BeTe0.246Se0.754 (F-43m), random alloy
functional: r²SCAN
avg. NN spacing (Be–Te): 2.40 Å
avg. NN spacing (Be–Se): 2.26 Å

monoclinic O2Zr (P21/c, monoclinic), carbon-hydrogen pair (C_O–H_i)
functional: HSE
remark: C_O–H_i(+7) may not be converged; C_O(+6) may not be converged
complex binding energy (energy released on pairing) for C_O^{6+} + H_i^{+} ⇌ (C_O–H_i)^{7+}: -0.58 eV

Ca3InN3 (calcium indium nitride) (Cmcm, orthorhombic), (111)-oriented surface, outermost layer Ca, subsurface CaN, from the bulk band edges
functional: r²SCAN
VBM depth below vacuum: 2.77 eV

Mg2NiCu3 intermetallic (R-3m, rhombohedral), (01-12)-oriented surface, outermost layer a half-occupied layer of Mg, subsurface 2 Cu and, on the other side, outermost layer a half-occupied layer of Mg, subsurface NiCu
functional: r²SCAN
average surface energy: 1.53 J/m²
isotropic part of the mean tensile surface stress: 0.9 N/m

CsCl-type AgLa(111) (Pm-3m, cubic), outermost layer La, subsurface Ag
functional: r²SCAN
work function Φ: 2.39 eV

Mg6SnO8 (Fm-3m)
functional: r²SCAN
formation energy per atom: -2.69 eV/atom

B3Ca4KO9 (Ama2, orthorhombic), antisite calcium on the potassium sublattice (Ca_K), under the most favorable growth conditions for the defect
functional: r²SCAN with HSE06 band edges
formation energy (charge +1, Fermi level at VBM): -3.51 eV

LaCoTeO6 (P312), La migration by the vacancy mechanism, charge: 3, path: the easiest
functional: r²SCAN+U on a learned potential's paths
migration barrier Em: 2.56 eV